A neutral vacancy on the titanium sublattice (V_Ti) in trigonal TiHf2C2N (space group P3m1) (24-atom supercell, elemental reference states) was studied in r²SCAN, where its formation energy equals 6.65 eV.

Within PET-OMat-S (machine-learned potential), the (100) face of tetragonal Nb4W5 (space group I4/mmm) (14.4 Å slab) is found to have a surface energy of 3.37 J/m².

Within r2SCAN+D3(BJ), a neutral vacancy on the selenium sublattice (V_Se) (next to 1 Sn and 2 Zr) in triclinic Hf2ZrSn2Se10 (space group P-1) (30-atom supercell, elemental reference states) (remark: doubtful: it includes the strain energy of another functional's geometry) is found to have a formation energy of 1.68 eV.

Within PBEsol, monoclinic Sr2SnTe3 (space group C2/c) is found to have a hole mass (harmonic mean over directions) of 0.617 m_e.

A mercury substitutional on indium (Hg_In) in cubic ZnIn2 (space group Fm-3m) (1 of 16 replaced) was studied in HSE06, where its substitution energy equals 0.01 eV.

Within PBEsol, the (10-10) surface of Ti2InN (space group P63/mmc) (5.3 Å film) is found to have a surface energy of 2.22 J/m².

rhombohedral SrB2PtO6 (space group R-3) was studied in r²SCAN, where its calculated widest gap near the Fermi level equals 2.712 eV and its calculated gap between filled and empty levels equals 2.712 eV.

An iodine substitutional on selenium (I_Se) (3-fold site) in monoclinic Ga5P3Se3 (space group Pm) (1 of 9 replaced) was studied in PET-OMAD-S (machine-learned potential), where its substitution energy equals 0.71 eV.

Within HSE06, orthorhombic BaZnCl4 (space group Pbcn) is found to have a calculated band gap of 6.16 eV.

The (100) surface of AcZnPO (space group P4/nmm) (10.2 Å film) was studied in HSE06, where its electron affinity equals 2.41 eV.

Within HSE06, the (11-20) face of rhombohedral BaRhPd2Ga4 (space group R-3m) (8.5 Å slab) is found to have a calculated band gap of 0.00 eV.

Substitutional vanadium in hexagonal close-packed elemental ruthenium (V doping level: 6.25%) was studied in r²SCAN, where its density of states within about 0.4 eV of the Fermi level equals 0.797 states/eV per atom.

A bromine substitutional on phosphorus (Br_P) in cadmium germanium diphosphide chalcopyrite (1 of 16 replaced) was studied in r²SCAN, where its substitution energy equals 0.78 eV.

Within r2SCAN+D3(BJ), a nanosheet of triclinic InSb3S2Te4 (space group P1) (1-layer slab) (remark: doubtful) is found to have an ionization energy of 5.52 eV.

Sn3Ge5Se2Te6 (space group Cm) was studied in r²SCAN, where its lattice constant a equals 7.863 Å, its lattice constant b equals 4.237 Å and its lattice constant c equals 27.80 Å.

rhombohedral YBr3 (yttrium tribromide) (space group R-3) was studied in r2SCAN+D3(BJ), where its hole mass (harmonic mean over directions) equals 1.155 m_e.

A cadmium substitutional on scandium (Cd_Sc) in tetragonal ScMnAsO (space group P4/nmm) (1 of 8 replaced) was studied in PBEsol, where its lattice constant a equals 3.713 Å, its lattice constant c equals 8.101 Å, its mean distance from the doped site to its 4 nearest neighbours equals 2.419 Å and its change in volume per atom equals 2.104 %.

Within SevenNet-0 (machine-learned potential), TiPtNiZn (space group I-4m2) (remark: doubtful: it relaxed to a cell whose proportions differ from the given one's by over 8%) is found to have a volume of 14.0 Å³ per atom.

Within vdW-DF3-opt2, Au substituting for Zn in CaZnIn5 (space group P4/mmm) (1 in 4) (remark: doubtful: it includes the strain energy of another functional's geometry) is found to have a substitution energy of -0.63 eV.

A neutral vacancy on the phosphorus sublattice (V_P) in tetragonal MnNi5P (space group P4/mmm) (28-atom supercell, elemental reference states) was studied in PBEsol, where its formation energy equals 4.01 eV.

Cs8K2Cu2O4TeS (space group I4/mmm) was studied in DSH, where its calculated band gap equals 3.83 eV.

A neutral vacancy on the ruthenium sublattice (V_Ru) (next to 6 Hf and 2 Zr) in orthorhombic Hf3ZrRu4 (space group Pmmm) (32-atom host supercell) was studied in r²SCAN, where its density of states within about 0.4 eV of the Fermi level equals 0.281 states/eV per atom.

Within HISS, a (010) thin film of PtCoGe (film thickness ~9 Å, plane indexed on the ordered lattice, Ru replacing the outermost Co atoms) is found to have a density of states within about 0.2 eV of the Fermi level of 0.274 states/eV per atom, a spin polarisation near the Fermi level of 16.24 % and a largest spin moment on one atom of 1.876 μB.

Within r²SCAN, D019 Ti3In (space group P63/mmc) is found to have a density of states within about 0.4 eV of the Fermi level of 1.123 states/eV per atom.